DFT results

low-density amorphous InGaZnO4 (5.24 g/cm³), O atom (bonded to 2 Ga and 1 Zn; 3.78 Å from the defect) at interstitial H (charge +1; as a hydroxyl; nearest metals In at 2.6 Å, In at 2.7 Å, Ga at 3.0 Å, Ga at 3.1 Å and Zn at 3.1 Å) by LAK on r2SCAN geometries (remark: such values missed their lab check; a learned potential made the glass) -> quadrupole coupling C_Q of ¹⁷O 4.95 MHz
amorphous SiO2 with 4.1 Si-CH3 per nm², Cl atom (bonded to Si of the surface) of reacted BCl3 (split into CH3BCl2 (with CH3 from the slab, with no bond to the surface) and Cl (on Si)), coverage 0.69 per nm² by r2SCAN ΔSCF on r2SCAN+rVV10 geometries (remark: not checked against measurements; one small patch, and a learned potential made the glass; other products may be lower) -> core-level Cl 2p3/2 binding-energy shift (relative to Cl bonded to B in gaseous BCl3) -1.99 eV, initial-state part of the Cl 2p3/2 shift (relative to Cl bonded to B in gaseous BCl3) -1.03 eV, final-state (screening) part of the Cl 2p3/2 shift (relative to Cl bonded to B in gaseous BCl3) -0.96 eV